We ran HSE on N on O's site next to a vacancy of La in hexagonal La2O3 (P-3m1) (charge +1, spin 1/2, on the O site with 4 La at a mean 2.39 Å, about C1 symmetry, nucleus: La with 7 O at 2.36 to 2.67 Å, 3.93 Å from the atom with the most spin) (remark: the isotropic part lacks core polarization) and found that its A$_{iso}$(¹³⁹La) is 7.02 MHz and its axial component T of the ¹³⁹La A-tensor (A∥ = a$_{iso}$ + 2T) is 1.64 MHz.